First-principles data

Calculations on interstitial Au in monoclinic HfO2 [P21/c] (net spin 0 μB at charge +3 and 1 μB at charge +2) with DD-r2SCAN (remark: one charge is never the lowest (negative U); the host also self-traps holes; such values missed their lab check) yield a vertical optical emission energy, defect to valence band, charge +2 before capture of 1.21 eV and a vertical hole photoionization energy of the defect in charge state +3 of 3.99 eV.